ordered In0.25Al0.75As (#215), Fe_{Al}, alloy with ordered site occupancies / DD-RSH-CAM (remark: this method missed its lab check on levels) / ZPL (e⁻ capture at q = 0) 1.60 eV / E_rel (e⁻ capture at q = 0) 0.14 eV / average vibrational quantum for electron capture by a centre of charge 0 35 meV / lower-bound Huang-Rhys factor for capture of an electron by the defect with charge 0 3.9 / configuration-coordinate crossing-point barrier for electron capture by the 0 charge state 3.92 eV / luminescence band maximum for radiative capture of an electron by the defect with charge 0 1.46 eV
ordered In0.5Al0.5P (#115), Li_{In} / HSE06 (remark: may be too deep) / ZPL (e⁻ capture at q = -1) 1.67 eV / E_rel (e⁻ capture at q = -1) 0.22 eV / average vibrational quantum for electron capture by a centre of charge -1 38 meV / lower-bound Huang-Rhys factor for capture of an electron by the defect with charge -1 5.7 / configuration-coordinate crossing-point barrier for electron capture by the -1 charge state 2.38 eV / luminescence band maximum for radiative capture of an electron by the defect with charge -1 1.45 eV
Ge4SeS3 (P-1), Sb on Se's site, an ordered alloy / HSE06 (remark: not checked against measurements) / ZPL (e⁻ capture at q = 0) 1.17 eV / E_rel (e⁻ capture at q = 0) 0.27 eV / average vibrational quantum for electron capture by a centre of charge 0 18 meV / lower-bound Huang-Rhys factor for capture of an electron by the defect with charge 0 15.0 / configuration-coordinate crossing-point barrier for electron capture by the 0 charge state 0.74 eV / luminescence band maximum for radiative capture of an electron by the defect with charge 0 0.90 eV
YAG (yttrium aluminum garnet), vanadium incorporated on the Y sublattice / r2SCAN with HSE06 band edges (remark: this method missed its lab check on levels) / ZPL (e⁻ capture at q = +1) 4.06 eV / E_rel (e⁻ capture at q = +1) 0.98 eV / average vibrational quantum for electron capture by a centre of charge +1 75 meV / lower-bound Huang-Rhys factor for capture of an electron by the defect with charge +1 13.1 / configuration-coordinate crossing-point barrier for electron capture by the +1 charge state 2.44 eV / emission bandwidth at 300 K for electron capture by a center of charge +1 0.67 eV
YAl3N4 (#8), Nb_{Al}, atomically ordered alloy, substitution at the 2a Wyckoff site, 4 neighbouring N atoms, average site–N distance 1.95 Å / HSE06 / ZPL (h⁺ capture at q = +1) 2.43 eV / relaxation energy for hole capture in charge state +1 0.79 eV / mean phonon energy E_ph for capture of a hole by the +1 charge state 77 meV / lower-bound estimate of the Huang–Rhys parameter S for hole trapping in charge state +1 10.3 / classical barrier ΔE_b for non-radiative hole capture in the +1 charge state 0.84 eV / PL peak position for radiative hole capture by the +1 charge state 1.63 eV
tellurobismuthite (bismuth(III) telluride), Ti_{Bi} / r2SCAN+rVV10 with HSE06 band edges (remark: this method missed its lab check on levels) / ZPL (h⁺ capture at q = 0) 0.52 eV / relaxation energy for hole capture in charge state 0 0.13 eV / emission FWHM at 300 K for hole capture in charge state 0 0.19 eV
ceria (cerium dioxide) (#225), Re_{Ce} / HSE06 / ZPL (h⁺ capture at q = +2) 2.47 eV / relaxation energy for hole capture in charge state +2 0.86 eV / mean phonon energy E_ph for capture of a hole by the +2 charge state 78 meV / classical barrier ΔE_b for non-radiative hole capture in the +2 charge state 0.74 eV / PL peak position for radiative hole capture by the +2 charge state 1.60 eV / emission FWHM at 300 K for hole capture in charge state +2 0.64 eV
cubic boron nitride, Ce_{B} / DD-RSH-CAM (remark: not converged with the cell's size; not checked against measurements) / ZPL (h⁺ capture at q = 0) 4.21 eV / relaxation energy for hole capture in charge state 0 0.49 eV / mean phonon energy E_ph for capture of a hole by the 0 charge state 136 meV / lower-bound estimate of the Huang–Rhys parameter S for hole trapping in charge state 0 3.6 / classical barrier ΔE_b for non-radiative hole capture in the 0 charge state 6.99 eV / PL peak position for radiative hole capture by the 0 charge state 3.71 eV